Computed values

We ran r²SCAN+rVV10 on Sc3Te4 (Cmmm) and found that its wavelength (dip in reflectance) is 450 nm and its reflectance (dip in reflectance) is 30 %.
We ran r²SCAN+U+rVV10 on Rb3Tl3MnCl8 (R-3m) and found that its electron density of states mass is 2.2 m_e, its effective density of conduction states at 300 K is 8e+19 per cm³, its distance to the next conduction band of its spin is 0.20 eV, its distance to the conduction bottom of the other spin is 0.03 eV, its hole mass is 12 m_e and its hole density of states mass is 9.4 m_e.
When NaAg2MnBr6 (R3) is calculated with r²SCAN+U+rVV10, the states at the Fermi level is 0.52 per eV per atom.
When tantalum vanadium selenide (TaV3Se8) (P-6m2, #187) is calculated with r²SCAN+rVV10, the volume is 21.0 Å³/atom.